Calculated properties

4H-SiC, La atom occupying a C lattice site, La_C(h) in 4H, charge state +2, 1 unpaired e⁻, off-center relaxation, phonon scattering by free carriers omitted, N = 1×10^20 cm^-3, T = 300 K, RTA by r²SCAN + T-matrix and Boltzmann transport (remark: this method missed its lab check on dopants that give free carriers; the defect's scattering is probably a little low; leaves out scattering by the defect's spin or reorientation) → phonon frequency (below which 50% of the heat is carried) 2.4 THz, phonon mean free path (below which 50% of the heat is carried) 390 nm